Computed values

La3YAl4O12 in Im-3m
functional: PBE
remark: doubtful: it includes the strain energy of another functional's geometry
formation energy: -3.28 eV/atom